Compound, System, Method, Result
"the second transition state in the aqueous cleavage of the Sn-O bond of Sn(OH)3-OGa(OH)2(H2O) (a cluster model of an oxide of In, Ga, Zn or Sn, such as IGZO or ITO) by F⁻", "3 further explicit waters, etchant at 1 mol/L, a path on which the metal first binds the new group; at this point: Sn-O breaks", B3LYP-D4/C-PCM, Sn-O distance (bond to the leaving group) 3.074 Å; magnitude of the imaginary frequency 89 cm-1
"first transition state in the aqueous cleavage of the Sn-O bond of Sn(OH)3-OGa(OH)2(H2O) (a cluster model of an oxide of In, Ga, Zn or Sn, such as IGZO or ITO) by HCl", "3 further explicit waters, etchant at 1 mol/L, its parts already together, a path on which the metal first binds the new group; at this point: Sn-Cl forms", B3LYP-D4/C-PCM, Sn-O distance (bond to the leaving group) 1.963 Å; magnitude of the imaginary frequency 65 cm-1; Sn-Cl distance (forming bond) 3.149 Å; angle between the forming bond and the bond to the leaving group 80 degrees
the first intermediate in the aqueous cleavage of the Sn-O bond of Sn(OH)3-OSn(OH)3 (a cluster model of SnO2) by two HF, "3 further explicit waters, etchant at 1 mol/L, its parts already together, a path on which the metal first binds the new group; at this point: with the bond whole and a new group other than water on the metal", B3LYP-D4/C-PCM, Sn-O distance (bond to the leaving group) 2.102 Å; Sn-F distance (new bond) 2.005 Å; angle between the new bond and the bond to the leaving group 86 degrees
"second intermediate in the aqueous cleavage of the Sn-O bond of Sn(OH)3-OZn(OH)(H2O)2 (a cluster model of an oxide of In, Ga, Zn or Sn, such as IGZO or ITO) by H3PO4", "3 further explicit waters, etchant at 1 mol/L, a path on which the metal first binds the new group; at this point: with the bond whole and a new group other than water on the metal", B3LYP-D4/C-PCM, Sn-O distance (bond to the leaving group) 2.375 Å
the third transition state in the aqueous cleavage of the Sn-O bond of Sn(CH3)(OH)2-OSn(OH)2CH3 (a cluster model of a tin-oxo resist) by H2O2 (keeping its O-O bond), "3 further explicit waters, etchant at 1 mol/L, a path on which the metal first binds the new group; at this point: Sn-O breaks", B3LYP-D4/C-PCM, Sn-O distance (bond to the leaving group) 3.247 Å; magnitude of the imaginary frequency 59 cm-1
"first intermediate in the aqueous cleavage of the Sn-O bond of Sn(OH)3-OGa(OH)2(H2O) (a cluster model of an oxide of In, Ga, Zn or Sn, such as IGZO or ITO) by oxalic acid", "3 further explicit waters, etchant at 1 mol/L, a path on which the metal first binds the new group; at this point: with the bond whole and a new group other than water on the metal", B3LYP-D4/C-PCM, Sn-O distance (bond to the leaving group) 2.115 Å
second activated complex formed as F⁻ breaks the Sn–O bond of Sn(OH)₃-OSn(OH)₃ (a cluster mimicking SnO₂) in aqueous solution, "3 further explicit waters, etchant at 1 mol/L, a path on which the metal first binds the new group; at this point: Sn-O breaks", B3LYP-D4/C-PCM, Sn-O distance (bond to the leaving group) 2.887 Å; magnitude of the imaginary frequency 106 cm-1
transition state in the aqueous cleavage of the Sn-O bond of Sn(OH)3-OSn(OH)3 (a cluster model of SnO2) by water, "3 further explicit waters, in pure water, hydrolysis; at this point: Sn-O breaks", B3LYP-D4/C-PCM, Sn-O distance (bond to the leaving group) 3.401 Å; magnitude of the imaginary frequency 30 cm-1
"second intermediate in the aqueous cleavage of the Sn-O bond of Sn(OH)3-OZn(OH)(H2O)2 (a cluster model of an oxide of In, Ga, Zn or Sn, such as IGZO or ITO) by HF2⁻", "3 further explicit waters, etchant at 1 mol/L, a path on which the metal first binds the new group; at this point: with the bond whole and a new group other than water on the metal", B3LYP-D4/C-PCM, Sn-O distance (bond to the leaving group) 2.457 Å; Sn-F distance (new bond) 2.058 Å; angle between the new bond and the bond to the leaving group 83 degrees
intermediate species in Sn–O bond rupture via HF attack on Sn(OH)₃-OSn(OH)₃ (a molecular model of SnO₂) in aqueous medium, "2 further explicit waters, etchant at 1 mol/L, a path on which the metal first binds the new group; at this point: with the bond whole and a new group other than water on the metal", B3LYP-D4/C-PCM, Sn-O distance (bond to the leaving group) 2.108 Å; Sn-F distance (new bond) 2.005 Å; angle between the new bond and the bond to the leaving group 88 degrees
the first transition state in the aqueous cleavage of the Sn-O bond of Sn(CH3)(OH)2-OSn(OH)2CH3 (a cluster model of a tin-oxo resist) by Cl⁻, "3 further explicit waters, etchant at 1 mol/L, a path on which the metal first binds the new group; at this point: Sn-Cl forms", B3LYP-D4/C-PCM, Sn-O distance (bond to the leaving group) 2.329 Å; magnitude of the imaginary frequency 34 cm-1; Sn-Cl distance (forming bond) 3.559 Å; angle between the forming bond and the bond to the leaving group 86 degrees
first transition state in the aqueous cleavage of the Sn-O bond of Sn(OH)3-OSn(OH)3 (a cluster model of SnO2) by H2O2 (keeping its O-O bond), "3 further explicit waters, etchant at 1 mol/L, a path on which the metal first binds the new group; at this point: Sn-O forms", B3LYP-D4/C-PCM, Sn-O distance (bond to the leaving group) 2.116 Å; magnitude of the imaginary frequency 76 cm-1; Sn-O distance (forming bond) 3.379 Å; angle between the forming bond and the bond to the leaving group 84 degrees
"second transition state in the aqueous cleavage of the Sn-O bond of Sn(OH)3-OGa(OH)2(H2O) (a cluster model of an oxide of In, Ga, Zn or Sn, such as IGZO or ITO) by oxalic acid", "3 further explicit waters, etchant at 1 mol/L, a path on which the metal first binds the new group; at this point: Sn-O forms", B3LYP-D4/C-PCM, Sn-O distance (bond to the leaving group) 2.070 Å; magnitude of the imaginary frequency 66 cm-1; Sn-O distance (forming bond) 3.072 Å; angle between the forming bond and the bond to the leaving group 55 degrees
"the intermediate in the aqueous cleavage of the Sn-O bond of Sn(OH)3-OGa(OH)2(H2O) (a cluster model of an oxide of In, Ga, Zn or Sn, such as IGZO or ITO) by F⁻", "3 further explicit waters, etchant at 1 mol/L, a path on which the metal first binds the new group; at this point: with the bond whole and a new group other than water on the metal", B3LYP-D4/C-PCM, Sn-O distance (bond to the leaving group) 2.150 Å; Sn-F distance (new bond) 2.030 Å; angle between the new bond and the bond to the leaving group 171 degrees
gaseous SnOI⁺, "singlet, rearranged, cation of: iodooxotin", ωB97X-D3(BJ), Sn-O distance 1.966 Å; Sn-I distance 2.836 Å; I-Sn-O angle 45 degrees